Simulation summary

DFT (r2SCAN) gives a Ga atom (bonded to 5 O; 3.47 Å from the defect) at an O vacancy with one H 2.0 Å away (charge -1; as H on metal; the missing O was bonded to 3 Ga; the metals nearest to the vacant site are Ga at 1.2 Å, Ga at 1.5 Å, Ga at 2.9 Å, Ga at 3.3 Å and Ga at 3.5 Å) in amorphous Ga-Zn mixed oxide with a molar Ga-to-Zn ratio of 5:1 (remark: not checked against measurements; a learned potential made the glass; metals trap two of the electrons; includes a lasting rearrangement of the glass; without the cell's charged background, about 0.2 eV higher per unit of positive charge; with the core hole its sign may differ) an initial-state Ga 1s core-level binding energy shift relative to the Ga average in the defect-free film of -0.12 eV and a Ga 1s BE shift (initial state only, same atom, defective minus pristine) of 0.42 eV.